First-principles data

Q: What does RPBE ΔSCF on r2SCAN+rVV10 geometries give for a surface Co atom (bonded to 9 Co, and to N of the adsorbate; 0.1 Å above the adsorbate-free surface's top heavy atom) beside intact adsorbed aniline on clean Co(0001) surface (adsorbate coverage of 1.19 per nm²) (remark: its lab check passed, but had no case like this; about the mean of a spin-split line)?
A: The Co 2p3/2 CLS relative to the substrate component is -0.15 eV.

Q: What does RPBE ΔSCF on r2SCAN+rVV10 geometries give for a surface Co atom (bonded to 7 Si, and to Cl of the adsorbate; 0.5 Å below the adsorbate-free surface's top heavy atom) beside reacted ZrCl4 (split into Cl3Zr (on Co and Si) and Cl (on Co and Si)) on adsorbate-free CoSi2(111) cut to expose an intact Si-Co-Si sandwich layer (adsorbate coverage of 0.91 per nm²) (remark: its lab check passed, but had no case like this; other products may be lower)?
A: The Co 2p3/2 CLS relative to the substrate component is -0.28 eV.